Simulation summary

a collision-limit estimate on ωB97M(2)//PBE0-D3(BJ) run on gas-phase reaction [InMe2(OiPr)]2 → 2 InMe2(OiPr) (remark: not checked against measurements) finished: upper-bound log10 k(p→∞) at 200 °C, with k in s⁻¹ = -2.5, upper-bound log10 k(p→∞) at 300 °C, with k in s⁻¹ = 1.6
a collision-limit estimate on CCSD(T)//PBE0-D3(BJ) run on gas-phase reaction In(CF3)3 → In(CF3)2 + CF3 (remark: not checked against measurements) finished: upper-bound log10 k(p→∞) at 200 °C, with k in s⁻¹ = -7.0, upper-bound log10 k(p→∞) at 300 °C, with k in s⁻¹ = -2.3, upper-bound log10 k(p→∞) at 400 °C, with k in s⁻¹ = 0.9